Simulation summary

PBE gives orthorhombic HInO2 [Pmn21] (ε_biax = -3.6% in the (001) plane, all other strains zero) an average nearest-neighbor distance of 1.420 Å, a shortest H nearest-neighbour distance of 1.082 Å and a longest H–neighbour distance in the first coordination sphere of 1.082 Å.
PBE gives Hf2TiTaN4 [P2/m] (on the lattice of Hf2TiVN4) an average nearest-neighbor distance of 2.179 Å and an average nearest-neighbor distance at the 6-coordinate Ta site of 2.190 Å.
PBE gives rhombohedral YGaO3 [R-3c] (keeping the YAlO3 lattice) an average nearest-neighbor distance of 1.974 Å and an average nearest-neighbor distance at the 6-coordinate Ga site of 1.925 Å.
rev-vdW-DF2 predicts that tetragonal MgPbO2 [P4mm] (keeping the MgSnO2 lattice) has an average nearest-neighbor distance of 2.122 Å and an average nearest-neighbor distance at the 4-coordinate Pb site of 2.320 Å.
r²SCAN gives cubic MgIr2Al [Fm-3m] (keeping the MgIr2Si lattice) an average nearest-neighbor distance of 2.590 Å and an average nearest-neighbor distance at the 8-coordinate Al site of 2.590 Å.
PBEsol gives Sr2AlBiO6 [P4/mmm] (on the lattice of Sr2ScBiO6) an average nearest-neighbor distance of 2.166 Å and an average nearest-neighbor distance at the 6-coordinate Al site of 2.038 Å.
PBE+D3(BJ) predicts that trigonal Ta2W2Se5Te3 [P3m1] (ε_biax = -2.25% in the (0001) plane, all other strains zero) has an average nearest-neighbor distance of 2.626 Å, a shortest Se nearest-neighbour distance of 2.533 Å and a longest Se–neighbour distance in the first coordination sphere of 2.573 Å.
rev-vdW-DF2 predicts that tetragonal Ge2ZnO3 [P4mm] (keeping the Sn2ZnO3 lattice) has an average nearest-neighbor distance of 2.078 Å and an average nearest-neighbor distance at the 4-coordinate Ge site of 2.155 Å.
PBEsol gives monoclinic IrCo5 [C2/m] (+1.5% strain along [100], no Poisson relaxation) an average nearest-neighbor distance of 2.450 Å, a shortest Ir nearest-neighbour distance of 2.537 Å and a longest Ir–neighbour distance in the first coordination sphere of 2.553 Å.
PBE predicts that trigonal Ga3PAs2 [P3m1] (ε_biax = +1.5% in the (0001) plane, all other strains zero) has an average nearest-neighbor distance of 2.456 Å, a shortest Ga nearest-neighbour distance of 2.398 Å and a longest Ga–neighbour distance in the first coordination sphere of 2.498 Å.
LDA gives tetragonal Sr2HfSnO6 [I4/m] (+2% strain along [110], no Poisson relaxation) an average nearest-neighbor distance of 2.153 Å and a shortest O nearest-neighbour distance of 2.036 Å.
PBE gives rhombohedral ZnIn2SnO6 [R-3] (keeping the ZnIn2GeO6 lattice) an average nearest-neighbor distance of 2.047 Å and an average nearest-neighbor distance at the 6-coordinate Sn site of 2.039 Å.